BH3 adsorbed on α-cristobalite SiO2(101) with 2.4 OSiMe3 and 2.4 OH per nm², coverage 0.61 per nm², reacted: BCH6 (with CH3 from the surface, on Si) / ωB97M-V//r2SCAN+rVV10 (remark: not checked against measurements; one of several forms of this termination; counts from the monomer, though the vapour can be largely dimers; other products may be lower) / reactive adsorption energy from the gas (negative if exothermic): -0.75 eV
CO/Si(100)-(2×1) with NH₂ and H on opposite ends of each dimer and every NH₂ on the same side of the row, coverage 0.85 per nm², reacted: CH2NO (with NH2 from the surface, on Si) / ωB97M-V//r2SCAN+rVV10 (remark: not checked against measurements; other products may be lower) / reactive adsorption energy from the gas (negative if exothermic): -0.41 eV